PBEsol run on orthorhombic B3P2As in No. 25, external pressure of 8 GPa finished: distance from boron to the furthest atom in its first coordination sphere = 2.027 Å, (V − V0)/V0 = -4.483 %
r2SCAN run on orthorhombic Cr6FeCoB4 in No. 38 finished: distance from boron to the furthest atom in its first coordination sphere = 2.194 Å